{"formula": "Cu1 Sc1 Zn3", "sg": "P2₁/m", "xc": "r²SCAN", "formation energy from the elements [eV per atom]": -0.26}
{"formula": "As3 C1 S3 Sc8", "sg": "R3̄m", "xc": "r²SCAN", "formation energy from the elements [eV per atom]": -1.58}
{"formula": "Pd5 Sb1 Zn1", "sg": "P4/mmm", "xc": "r²SCAN", "formation energy from the elements [eV per atom]": -0.41}
{"formula": "LaZnGa6", "sg": "P4/mmm", "xc": "r²SCAN", "formation energy from the elements [eV per atom]": -0.37}
{"formula": "Co1 Ni1 P1", "sg": "P4/nmm", "xc": "r²SCAN", "formation energy from the elements [eV per atom]": -0.43}
{"formula": "BaSrMg10", "sg": "Pmmm", "xc": "r²SCAN", "formation energy from the elements [eV per atom]": -0.06}
{"formula": "Cs₂KFe(CN)₆ (dicesium potassium ferricyanide)", "sg": "P2₁/c", "xc": "r²SCAN", "formation energy from the elements [eV per atom]": -0.20}
{"formula": "Fe4Pd15Zn", "sg": "P4/mmm", "xc": "r²SCAN", "formation energy from the elements [eV per atom]": -0.19}
{"formula": "Co1 Fr4 O4", "sg": "C2/m", "xc": "r2SCAN+U+rVV10", "formation energy from the elements [eV per atom]": -1.26}
{"formula": "As2 Cu1 Er1", "sg": "P4/nmm", "xc": "r²SCAN", "formation energy from the elements [eV per atom]": -0.92}
{"formula": "Gd1 Ir1 Si1", "sg": "Pnma", "xc": "r²SCAN", "formation energy from the elements [eV per atom]": -1.06}
{"formula": "Ca1 Cu1 Sc1 Te3", "sg": "Pnma", "xc": "r2SCAN+rVV10", "formation energy from the elements [eV per atom]": -1.24}